Q: What does DFT-PBEsol give for bcc Mo bicrystal containing interstitial O at an asymmetric Σ75 boundary, (3 -4 0)∥(2 -11 10), misoriented by 52.2° (site ranked 2 of 142 from the most stable by a learned potential, 0.67 solute atoms per nm²) (remark: not checked against measurements)?
A: The segregation energy E<sub>seg</sub>, referenced to the lowest-energy site in bulk Mo (negative means segregation is favorable) is -2.59 eV.